Crystal & Symmetry & System & Method & Remark & Volume [Å³ per atom] \\
\hline
ordered Cd$_{0.75}$Zn$_{0.25}$S$_{0.75}$Se$_{0.25}$ & Pm, #6 & - & PBEsol & - & 24 \\
ordered Sr$_{0.5}$Ba$_{0.5}$Ag$_2$O$_2$ & C2, #5 & - & PBEsol & doubtful: it relaxed to a cell whose proportions differ from the given one's by over 8% & 17 \\
Si$_2$CGe & P3m1, #156 & - & PET-OMat-S (machine-learned potential) & - & 15 \\
MnFeAl2 & P4/mmm & -1% uniaxial strain along [100] & PBEsol & - & 12 \\